Calculated properties

According to PBEsol, the (100) face of orthorhombic ordered Ga0.8Al0.2As (space group Imm2, no. 44) (thickness t = 6.0 Å) has an ionization potential of 5.10 eV.
At the LDA level, rhombohedral aluminum indium oxide (AlInO3) (space group R3c, no. 161) shows a hole mass (harmonic mean over directions) of 2.618 m_e.
At the AM05 level, rhombohedral manganese zinc selenide (MnZn4Se5) (space group R3m, no. 160) shows a magnetic moment of 0.50 μB/atom.
At the SevenNet-0 (machine-learned potential) level, a neutral Li-on-Bi antisite in LiBiSe2 (space group R-3m) (28-atom cell, from the pure elements) shows a formation energy of -0.47 eV.